Simulation summary

| crystal | symmetry | system | theory | N(E) within ~0.2 eV of E_F [states/eV per atom] | strain energy [meV atom⁻¹] | shear stress σ_s [GPa] |
|---|---|---|---|---|---|---|
| PtCuAl2 | P21 | +1.2% shear strain between [100] and [010] | PBEsol | 0.256 | 0.170 | 0.355 |